First-principles data

SiMe2(NMe2)2 adsorbed on β-Si3N4(0001) with 6.0 F and 6.0 NH per nm², 0.67 intact molecules per nm² by r²SCAN+rVV10 => substrate deformation energy E_def,sub 0.02 eV, adsorbate contribution to the deformation energy 0.13 eV, interaction energy of the deformed adsorbate and surface -0.68 eV, nonlocal dispersion contribution to the adsorption energy -0.46 eV
N2H4 adsorbed on bare θ-TaN(0001), ending in Ta, coverage 1.12 per nm², intact by r²SCAN+rVV10 (remark: the surface is metastable, as it has a lower form; at best metastable, as a reacted form is lower in r2SCAN+rVV10) => substrate deformation energy E_def,sub 0.14 eV, adsorbate contribution to the deformation energy 0.30 eV, interaction energy of the deformed adsorbate and surface -2.51 eV, nonlocal dispersion contribution to the adsorption energy -0.30 eV, change in zero-point vibrational energy on adsorption 0.07 eV, highest harmonic ν̃ of the adsorbate 3450 cm⁻¹
Hf(NMe2)4 adsorbed on hydroxylated anatase TiO2(001), with 4.7 terminal OH per nm², coverage 0.78 per nm², intact by r²SCAN+rVV10 (remark: the real surface's reconstruction is left out; at best metastable, as a reacted form is lower in r2SCAN+rVV10) => substrate deformation energy E_def,sub 3.04 eV, adsorbate contribution to the deformation energy 3.17 eV, interaction energy of the deformed adsorbate and surface -8.31 eV, nonlocal dispersion contribution to the adsorption energy -1.26 eV
Hf(NMe2)4 adsorbed on bare In0.5Ga0.5As(110), 0.51 intact molecules per nm² by r²SCAN+rVV10 (remark: the alloy is an ordered stand-in) => substrate deformation energy E_def,sub 0.60 eV, adsorbate contribution to the deformation energy 1.37 eV, interaction energy of the deformed adsorbate and surface -4.01 eV, nonlocal dispersion contribution to the adsorption energy -0.83 eV